Au-Al compound AuAl2 (Fm-3m), migration of the B interstitial, in its equilibrium configuration B kicks out a host Au atom and occupies its site; RPBE on rescaled r2SCAN geometries (remark: not checked against measurements; the lowest interstitial has a host atom off its site, which may take a high barrier to reach; the barrier differs much at the rougher settings that chose the path); migration barrier for diffusion in three dimensions (without zero-point energy) 0.53 eV; migration barrier for diffusion in three dimensions (with zero-point energy from r2SCAN) 0.51 eV
NbN (niobium nitride) (P-6m2), migration of the O interstitial; PBEsol on rescaled r2SCAN geometries (remark: not checked against measurements; a lower path may have been missed); migration barrier for diffusion in three dimensions (without zero-point energy) 3.68 eV; migration barrier for diffusion in three dimensions (with zero-point energy from r2SCAN) 3.63 eV
VN (vanadium nitride) (P-6m2), migration of the F interstitial, via a kick-out step in which F replaces a lattice N atom; RPBE on rescaled r2SCAN geometries (remark: not checked against measurements; a lower path may have been missed); migration barrier for diffusion in three dimensions (without zero-point energy) 3.56 eV; migration barrier for diffusion in three dimensions (with zero-point energy from r2SCAN) 3.51 eV
TaSi2 (tantalum silicide) (P6222), migration of the S interstitial, in its equilibrium configuration S kicks out a host Si atom and occupies its site; RPBE on rescaled r2SCAN geometries (remark: not checked against measurements; reaching this path from the most stable site may cost more); migration barrier for diffusion in three dimensions (without zero-point energy) 0.63 eV; migration barrier for diffusion in three dimensions (with zero-point energy from r2SCAN) 0.61 eV
TiC (titanium carbide) (Fm-3m), migration of the O interstitial, in its equilibrium configuration O kicks out a host C atom and occupies its site; r2SCAN+rVV10 on rescaled r2SCAN geometries (remark: not checked against measurements; a lower path may have been missed); migration barrier for diffusion in three dimensions (without zero-point energy) 4.28 eV; migration barrier for diffusion in three dimensions (with zero-point energy from r2SCAN) 4.27 eV
WN (tungsten nitride) (Pm-3m), migration of the Cl interstitial, in its equilibrium configuration Cl kicks out a host N atom and occupies its site; r2SCAN (remark: not checked against measurements; the lowest interstitial has a host atom off its site, which may take a high barrier to reach; in the undisturbed crystal it would dissolve less, bind to vacancies much more strongly and perhaps move faster; a lower path may have been missed); migration barrier for diffusion in three dimensions (without zero-point energy) 5.73 eV; migration barrier for diffusion in three dimensions (with zero-point energy) 5.71 eV
WSi2 (tungsten silicide) (I4/mmm), migration of the F interstitial; r2SCAN (remark: not checked against measurements); migration barrier for diffusion in three dimensions (without zero-point energy) 0.66 eV; migration barrier for diffusion in three dimensions (with zero-point energy) 0.65 eV
Ta4N5 (tantalum nitride) (I4/m), migration of the C interstitial, via a kick-out step in which C replaces a lattice N atom; PBEsol on rescaled r2SCAN geometries (remark: not checked against measurements); migration barrier for diffusion in three dimensions (without zero-point energy) 3.82 eV; migration barrier for diffusion in three dimensions (with zero-point energy from r2SCAN) 3.79 eV
Ni3Si (nickel silicide) (Pm-3m), migration of the P interstitial, via a kick-out step in which P replaces a lattice Ni atom; PBEsol on rescaled r2SCAN geometries (remark: not checked against measurements; the small cell strains the interstitial, raising its energy; the small cell strains the saddle, raising its energy; one hop wasn't confirmed by a DFT saddle, so a barrier may be higher); migration barrier for diffusion in three dimensions (without zero-point energy) 0.51 eV; migration barrier for diffusion in three dimensions (with zero-point energy from r2SCAN) 0.48 eV
Ti (P63/mmc), migration of the He interstitial; RPBE on rescaled r2SCAN geometries (remark: not checked against measurements); migration barrier for diffusion in three dimensions (without zero-point energy) 0.32 eV; migration barrier for diffusion in three dimensions (with zero-point energy from r2SCAN) 0.26 eV
CoSi2 (cobalt silicide) (Fm-3m), migration of the Ar interstitial, in its equilibrium configuration Ar kicks out a host Co atom and occupies its site; RPBE on rescaled r2SCAN geometries (remark: not checked against measurements; the small cell strains the saddle, raising its energy; an unconverged hop may be higher; a lower path may have been missed); migration barrier for diffusion in three dimensions (without zero-point energy) 2.65 eV; migration barrier for diffusion in three dimensions (with zero-point energy from r2SCAN) 2.64 eV
Ti-Al compound TiAl3 (I4/mmm), migration of the Ar interstitial, in its equilibrium configuration Ar kicks out a host Al atom and occupies its site; RPBE on rescaled r2SCAN geometries (remark: not checked against measurements; the lowest interstitial has a host atom off its site, which may take a high barrier to reach; in the undisturbed crystal it would dissolve less, bind to vacancies much more strongly and perhaps move faster; reaching this path from the most stable site may cost more); migration barrier for diffusion in three dimensions (without zero-point energy) 1.74 eV; migration barrier for diffusion in three dimensions (with zero-point energy from r2SCAN) 1.75 eV
HfB2 (hafnium boride) (P6/mmm), migration of the O interstitial; RPBE on rescaled r2SCAN geometries (remark: not checked against measurements); migration barrier for diffusion in three dimensions (without zero-point energy) 0.97 eV; migration barrier for diffusion in three dimensions (with zero-point energy from r2SCAN) 0.93 eV
Ta2N (tantalum nitride) (P-31m), migration of the C interstitial, in its equilibrium configuration C kicks out a host N atom and occupies its site; PBEsol on rescaled r2SCAN geometries (remark: not checked against measurements; the lowest interstitial has a host atom off its site, which may take a high barrier to reach; in the undisturbed crystal it would dissolve less, bind to vacancies more strongly and perhaps move faster; reaching this path from the most stable site may cost more); migration barrier for diffusion in three dimensions (without zero-point energy) 3.81 eV; migration barrier for diffusion in three dimensions (with zero-point energy from r2SCAN) 3.76 eV
ZrC (zirconium carbide) (Fm-3m), migration of the F interstitial, in its equilibrium configuration F kicks out a host C atom and occupies its site; r2SCAN+rVV10 on rescaled r2SCAN geometries (remark: not checked against measurements; reaching this path from the most stable site may cost more); migration barrier for diffusion in three dimensions (without zero-point energy) 3.20 eV; migration barrier for diffusion in three dimensions (with zero-point energy from r2SCAN) 3.22 eV
CoSi (cobalt silicide) (P213), migration of the Cl interstitial; r2SCAN (remark: not checked against measurements; the small cell strains the interstitial, raising its energy; the small cell strains the saddle, raising its energy; an unconverged hop may be higher; a lower path may have been missed); migration barrier for diffusion in three dimensions (without zero-point energy) 0.68 eV; migration barrier for diffusion in three dimensions (with zero-point energy) 0.66 eV
VC (vanadium carbide) (Fm-3m), migration of the B interstitial; RPBE on rescaled r2SCAN geometries (remark: not checked against measurements; run without spin, though r2SCAN would give the crystal moments); migration barrier for diffusion in three dimensions (without zero-point energy) 2.19 eV; migration barrier for diffusion in three dimensions (with zero-point energy from r2SCAN) 2.19 eV
Ni (Fm-3m), migration of the S interstitial, ferromagnetic phase; RPBE (remark: not checked against measurements); migration barrier for diffusion in three dimensions (without zero-point energy) 1.09 eV; migration barrier for diffusion in three dimensions (with zero-point energy) 1.07 eV
NiSi2 (nickel silicide) (Fm-3m), migration of the F interstitial; r2SCAN (remark: not checked against measurements); migration barrier for diffusion in three dimensions (without zero-point energy) 0.95 eV; migration barrier for diffusion in three dimensions (with zero-point energy) 0.95 eV
WC (tungsten carbide) (P-6m2), migration of the N interstitial, in its equilibrium configuration N kicks out a host C atom and occupies its site; PBEsol on rescaled r2SCAN geometries (remark: not checked against measurements; a lower path may have been missed); migration barrier for diffusion in three dimensions (without zero-point energy) 2.40 eV; migration barrier for diffusion in three dimensions (with zero-point energy from r2SCAN) 2.33 eV
Sc-Al compound ScAl (Pm-3m), migration of the Ar interstitial; r2SCAN+rVV10 on rescaled r2SCAN geometries (remark: not checked against measurements; the whole cell distorts at a saddle, so it may depend much on the cell's size); migration barrier for diffusion in three dimensions (without zero-point energy) 0.75 eV; migration barrier for diffusion in three dimensions (with zero-point energy from r2SCAN) 0.74 eV